[r2SCAN] B1 NbC, +1.5% uniaxial strain along [111]: average DOS within approximately ±0.2 eV of the Fermi level = 0.356 states/eV per atom, mean Fermi speed = 8.323 10⁵ m/s, strain energy per atom = 3.345 meV atom⁻¹, axial stress under uniaxial loading (tensile positive) = 6.644 GPa
[PET-MAD-S 1.6 (machine-learned potential)] LaRuIn5 (space group P4/mmm) (remark: without LO-TO splitting): maximum zone-center phonon frequency (no LO-TO splitting) = 193 1/cm
[LDA] Ca6HfSe5S3 (space group Fmm2): ΔE_mix vs. Fm-3m Ca6HfS8 and Fm-3m Ca6HfSe8 = 9.582 meV atom⁻¹
[LDA] Mn3Ni2 (space group P4/mmm) (remark: doubtful: it includes the strain energy of another functional's geometry): formation enthalpy = 0.23 eV/atom